Computed values

GGA-PBEsol gives InB₄N₅ in R3m a mean density of states in a window of roughly ±0.2 eV centred on EF of 0.202 states/eV per atom.

GGA-PBEsol gives FeRuSr₂O₆ in P4/mmm (under uniaxial strain of +0.75% in the [110] direction) a mean density of states in a window of roughly ±0.2 eV centred on EF of 0.430 states/eV per atom, a spin polarisation in the vicinity of the Fermi level of 22.34 %, a highest spin magnetic moment among all atomic sites of 2.969 Bohr magnetons, an E(ε) − E(0) of 0.382 meV per atom and a uniaxial normal stress (compression negative) of 1.349 GPa.

GGA-PBE gives a sheet of NbTe2 (+1.2% biaxial strain in its plane) a mean density of states in a window of roughly ±0.2 eV centred on EF of 1.024 states/eV per atom, an E(ε) − E(0) of 2.843 meV per atom and a mean in-plane 2D stress (positive = tensile) of 0.977 N/m.

PBE+D3(BJ) gives ReSTe in R3m (+2% (0001) biaxial strain) a mean density of states in a window of roughly ±0.2 eV centred on EF of 0.769 states/eV per atom, a mean carrier speed at the Fermi energy of 3.073 10⁵ m/s, an E(ε) − E(0) of 5.881 meV per atom and a ⟨σ∥⟩ (tension positive) of 2.363 GPa.

GGA-PBE predicts that Zn₂Cu₃ in R3̄m (+4.5% biaxial strain parallel to (0001), zero out-of-plane strain) (remark: doubtful) has a mean density of states in a window of roughly ±0.2 eV centred on EF of 0.377 states/eV per atom.

GGA-PBEsol predicts that CoCuYBaO₅ in P4mm (under uniaxial strain of +3% in the [100] direction) (remark: doubtful) has a mean density of states in a window of roughly ±0.2 eV centred on EF of 0.422 states/eV per atom, a spin polarisation in the vicinity of the Fermi level of -33.43 % and an E(ε) − E(0) of 6.324 meV per atom.

GGA-PBE gives ReMoSe₄ in P6̄m2 (at 2 GPa) a mean density of states in a window of roughly ±0.2 eV centred on EF of 0.504 states/eV per atom.

GGA-PBE predicts that CsCl-type MgLi (at 1.5 GPa) has a mean density of states in a window of roughly ±0.2 eV centred on EF of 0.408 states/eV per atom and a mean carrier speed at the Fermi energy of 9.237 10⁵ m/s.